## C₇H₃NO₆U (P2₁/c)
r²SCAN+rVV10 results
N_v at 300 K: 2.6e+20 cm^-3
energy offset between the first and second valence bands: 0.00 eV

## Cr₃O₈ (Pnnm)
r²SCAN+U results
N_v at 300 K: 7.9e+19 cm^-3
spacing between the uppermost valence band and the next one of like spin: 0.00 eV
energy separation between the spin-up and spin-down valence-band maxima: 0.59 eV

## Ba₄CeV₃O₁₂ (Im3̄m)
r²SCAN+U results
N_v at 300 K: 3.4e+20 cm^-3
spacing between the uppermost valence band and the next one of like spin: 0.00 eV
energy separation between the spin-up and spin-down valence-band maxima: 1.14 eV

## Sr₂AmTaO₆ (P2₁/c)
r2SCAN results
N_v at 300 K: 1.8e+20 cm^-3
spacing between the uppermost valence band and the next one of like spin: 0.00 eV
energy separation between the spin-up and spin-down valence-band maxima: 2.57 eV

## SrOs2F11 (I4/mcm)
r2SCAN results
N_v at 300 K: 3e+20 cm^-3
spacing between the uppermost valence band and the next one of like spin: 0.00 eV
energy separation between the spin-up and spin-down valence-band maxima: 1.06 eV

## Rb3LaNp2Te6 (C2/m)
r²SCAN+rVV10 results
N_v at 300 K: 1.1e+19 cm^-3
spacing between the uppermost valence band and the next one of like spin: 0.26 eV
energy separation between the spin-up and spin-down valence-band maxima: 0.93 eV

## Li₄IrTcO₆ (C2)
r2SCAN results
N_v at 300 K: 2.9e+20 cm^-3
spacing between the uppermost valence band and the next one of like spin: 0.26 eV
energy separation between the spin-up and spin-down valence-band maxima: 0.32 eV

## La₂ScTiO₆ (P2₁/c)
r²SCAN+U results
N_v at 300 K: 9.4e+20 cm^-3
spacing between the uppermost valence band and the next one of like spin: 0.00 eV

## HfV₃O₉ (Cc)
r²SCAN+U results
N_v at 300 K: 3.5e+20 cm^-3
spacing between the uppermost valence band and the next one of like spin: 0.00 eV
energy separation between the spin-up and spin-down valence-band maxima: 2.40 eV

## C₁₁H₁₂Cl₄CuN₂ (C2/c)
r²SCAN+rVV10 results
N_v at 300 K: 4.5e+20 cm^-3
spacing between the uppermost valence band and the next one of like spin: 0.00 eV
energy separation between the spin-up and spin-down valence-band maxima: 0.08 eV

## Rb₂SrPaS₄ (P2/m)
r²SCAN+rVV10 results
N_v at 300 K: 5.7e+20 cm^-3
spacing between the uppermost valence band and the next one of like spin: 2.15 eV
energy separation between the spin-up and spin-down valence-band maxima: 2.02 eV

## SrPtNpO₆ (P3̄1c)
r2SCAN results
N_v at 300 K: 1e+20 cm^-3
spacing between the uppermost valence band and the next one of like spin: 0.00 eV
energy separation between the spin-up and spin-down valence-band maxima: 0.03 eV